Calculations on an O atom (bonded to 2 In and 2 Zn at 1.97 to 2.21 Å) in amorphous InGaZnO4 (cooled at 270 K/ps) (defect-free, quenched sample 4) with HSE06 on r²SCAN geometries (remark: such values missed their lab check; a learned potential made the glass) yield a ¹⁷O quadrupolar coupling constant C_Q of 3.02 MHz.
Calculations on an O atom (bonded to 1 In, 1 Ga and 1 Zn; 2.73 Å from the defect) at an O vacancy holding two H (charge +2; as one H on metal and a hydroxyl; the missing O was bonded to 1 In, 1 Ga and 1 Zn; nearest metals Ga at 1.8 Å, Zn at 2.1 Å, In at 2.1 Å, Ga at 3.0 Å and Zn at 3.6 Å) in amorphous In-Ga-Zn-O (In:Ga:Zn = 2:1:1) with r²SCAN (remark: such values missed their lab check; a learned potential made the glass; includes a lasting rearrangement of the glass) yield a ¹⁷O quadrupolar coupling constant C_Q of 3.69 MHz and an asymmetry parameter η of the electric field gradient tensor of 0.53.
With HSE06 on r²SCAN geometries, we obtain for an O atom (bonded to 3 In and 1 Zn; 3.20 Å from the defect) at interstitial H (charge +1; as a hydroxyl; nearest metals In at 2.6 Å, In at 2.6 Å, In at 2.7 Å, In at 2.8 Å and In at 2.8 Å) in amorphous InZnO_x (In/Zn = 1/1) (remark: such values missed their lab check; a learned potential made the glass; includes a lasting rearrangement of the glass) a ¹⁷O quadrupolar coupling constant C_Q of -2.52 MHz.
With HSE06 on r²SCAN geometries, we obtain for an O atom (bonded to 1 In, 1 Ga and 1 Zn; 3.07 Å from the defect) at an O vacancy holding two H (charge +2; as one H on metal and a hydroxyl; the missing O was bonded to 3 In and 1 Zn; nearest metals Zn at 1.9 Å, In at 2.0 Å, In at 2.3 Å, In at 2.9 Å and Zn at 3.7 Å) in amorphous In-Ga-Zn-O (In:Ga:Zn = 1:1:2) (remark: such values missed their lab check; a learned potential made the glass) a ¹⁷O quadrupolar coupling constant C_Q of 6.14 MHz.